Computed values

When gaseous GaF3(OMe2)⁺ (doublet, in loosely held pieces, cation of: (dimethyl ether)trifluorogallium) is calculated with ωB97X-D3(BJ), the Hirshfeld charge on the Ga atom is 0.88 e, the least positive Hirshfeld charge on one F atom is -0.26 e, the most positive Hirshfeld charge on one F atom is -0.23 e, the Hirshfeld spin population on the Ga atom is 0.00, the lowest Hirshfeld spin population on one F atom is 0.00 and the highest Hirshfeld spin population on one F atom is 0.01.

When the ligand transfer F* + HCl → Cl* + HF, which hands Cl to a top Si atom (originally bonded to 3 O and 1 F) on α-cristobalite SiO2(101) with 4.9 F per nm² (1.63 nm² cell) is calculated with transition-state theory on rev-vdW-DF2//r2SCAN+rVV10 (remark: r2SCAN+rVV10 missed its lab check on barriers), the log10 of the rate of crossing the barrier in s⁻¹ (from the gas at 1 Torr, per free site, 150 °C) is -15.3, the log10 of the rate of crossing the barrier in s⁻¹ (from the gas at 1 Torr, per free site, 250 °C) is -11.9, the log10 of the rate of crossing the barrier in s⁻¹ (from the gas at 1 Torr, per free site, 350 °C) is -9.5, the log10 of the rate constant of crossing the barrier in s⁻¹ (from the adsorbed state, 150 °C) is -8.4 and the log10 of the rate constant of crossing the barrier in s⁻¹ (from the adsorbed state, 250 °C) is -4.8.

We ran DFT-r2SCAN on Os on a lattice site in cubic diamond (carbon) (net spin 1 μB at charge +1 and 0 μB at charge 0) (remark: one charge would lose its carrier to a band; such values missed their lab check) and found that its relaxation energy (charge +1, from the geometry of charge 0) is 0.05 eV, its Huang Rhys factor (charge +1, from the geometry of charge 0) is 0.51, its effective phonon energy (charge +1, along the +1/0 configuration coordinate) is 93 meV, its relaxation energy (charge 0, from the geometry of charge +1) is 0.05 eV, its Huang Rhys factor (charge 0, from the geometry of charge +1) is 0.53 and its effective phonon energy (charge 0, along the +1/0 configuration coordinate) is 98 meV.

We ran r2SCAN+rVV10 on an isolated slab with 8 metal-atom layers built from bulk ferroelectric Pca21 ZrO<sub>2</sub> in the (011) orientation (polar axis c, at +3% biaxial strain, bare, faces named by its polarization as cut) (remark: not checked against measurements; the film left that phase as it relaxed, and what it became depends on the search) and found that its mean cation Bader charge in cation layer 1 (counted from the polarization's positive face) is 2.62 e, its mean cation Bader charge in cation layer 2 (counted from the polarization's positive face) is 2.64 e, its mean cation Bader charge in cation layer 3 (counted from the polarization's positive face) is 2.66 e, its mean cation Bader charge in cation layer 4 (counted from the polarization's positive face) is 2.66 e, its mean cation Bader charge in cation layer 5 (counted from the polarization's positive face) is 2.66 e and its mean cation Bader charge in cation layer 6 (counted from the polarization's positive face) is 2.66 e.

When Pt<sub>2</sub>CdZn (P4/mmm) is calculated with DFT-PBEsol (remark: not checked against measurements), the electron-phonon coupling constant λ is 0.136, the transport electron-phonon coupling constant λ_tr (along a) is 0.141, the transport electron-phonon coupling constant λ_tr (along c) is 0.141 and the logarithmic average phonon energy ω_log is 11.4 meV.

When W at an interstitial site in rhombohedral aluminum fluoride is calculated with DD-RSH-CAM (remark: a lower state may be missing; not converged with the cell's size; spin-orbit coupling matters here, and is left out; less sure for a partly filled d or f shell; the host's gap may be too wide; this method missed its lab check), the transition level above valence band (0/-1) is 12.20 eV, the transition level below conduction band (0/-1) is 3.32 eV, the transition level above valence band (-1/-2) is 13.44 eV and the transition level below conduction band (-1/-2) is 2.08 eV.

We ran DFT-PBEsol on LaPt<sub>2</sub>Si<sub>2</sub> (P4/nmm) (r2SCAN structure) and found that its mean Fermi velocity is 5.22 ×10⁵ m/s.

We ran PBE0-D3(BJ)//ωB97X-D3(BJ) on the gas-phase dissociative ionization e⁻ + TiClI → TiI + Cl⁺ + 2 e⁻ (remark: not checked against measurements) and found that its thermochemical threshold energy at 0 K is 17.90 eV.

We ran detailed balance with unit sticking on r2SCAN+rVV10//rev-vdW-DF2 on PtF<sub>2</sub>* on Si-terminated PtSi(011) (setting with b < a < c) (remark: the same calculation in rev-vdW-DF2 missed its lab check on binding energies; some starts fell apart, so it may be short-lived) and found that its log10 of the desorption rate constant in s⁻¹ (200 °C) is -22.2, its log10 of the desorption rate constant in s⁻¹ (300 °C) is -15.6 and its log10 of the desorption rate constant in s⁻¹ (400 °C) is -11.0.

When CH<sub>2</sub>CH(ads) → CH<sub>2</sub>C(ads) + H(ads) on NiSi(111) with mixed Ni/Si termination is calculated with rev-vdW-DF2 (remark: this method missed its lab check), the activation barrier from the adsorbed reactant is 2.00 eV.

When a Si atom (bonded to 4 Si at 2.31 to 2.54 Å; 2.5 Å from the defect's centre; 1.6 Å into the Si from the interface) at interstitial H (charge -1; 0.6 Å into the amorphous SiO2 from the interface) in a stack of Si(111)–SiO<sub>2</sub> interface is calculated with PBEsol ΔSCF on HSE06 geometries (remark: atoms' shifts narrowly missed their lab check; one small model of the interface; the frozen core made Si's shifts 12% too large in test molecules), the core-level Si 2p binding-energy shift (relative to the mean line inside the Si without the defect) is -1.17 eV, the initial-state part of the Si 2p shift (relative to the mean line inside the Si without the defect) is -1.19 eV and the final-state (screening) part of the Si 2p shift (relative to the mean line inside the Si without the defect) is 0.02 eV.

We ran harmonic transition-state theory on rev-vdW-DF2 on the dissociation of adsorbed AlCl2I into adsorbed AlClI and Cl on the Al/Rh-terminated RhAl(110) surface (remark: this method missed its lab check on barriers; a pose with a barely broken bond is lower; the saddle has no imaginary mode on a rigid slab) and found that its log10 of the forward rate constant in s⁻¹ (200 °C) is 12.1, its log10 of the forward rate constant in s⁻¹ (300 °C) is 12.2, its log10 of the forward rate constant in s⁻¹ (400 °C) is 12.2 and its log10 of the backward rate constant in s⁻¹ (300 °C, per site at unit coverages) is 12.5.

When OH adsorbed on hydroxylated β-Ga2O3(010), with 5.8 terminal OH and 5.8 bridging OH per nm² (coverage 0.73 per nm², intact) is calculated with HSE06-D3//r2SCAN+rVV10 (remark: not checked against measurements), the adsorption energy (negative if bound) is -0.75 eV.

We ran harmonic transition-state theory on r2SCAN+rVV10//rev-vdW-DF2 on SiH<sub>2</sub>F<sub>2</sub>* dissociation to SiHF<sub>2</sub>* + H* over the hexagonal MoSi<sub>2</sub>(10-11) surface with Si termination (remark: the same calculation in rev-vdW-DF2 missed its lab check on barriers; the saddle is mainly another motion than the bond's breaking) and found that its log10 of the forward rate constant in s⁻¹ (200 °C) is 8.8, its log10 of the forward rate constant in s⁻¹ (300 °C) is 9.3, its log10 of the forward rate constant in s⁻¹ (400 °C) is 9.7 and its log10 of the reaction probability per collision from the gas (300 °C) is -3.7.

We ran r2SCAN+rVV10 on rescaled PBEsol geometries on the open step edge parallel to [11-2] between (111) terraces of aluminum (Al) (Fm-3m) (unreconstructed, one layer high, from the vicinal (243) surface with terraces 8.5 Å wide) (remark: such dipoles came out smaller than the few measured ones) and found that its step dipole moment per period (positive if it lowers the work function) is -0.109 D.

We ran DFT-r2SCAN on boron arsenide (BAs) (F-43m) (in shear on (111) along [11-2], other stresses relaxed) and found that its stiffness of the softest long-wavelength acoustic wave (at 35% shear strain) is 13.5 GPa.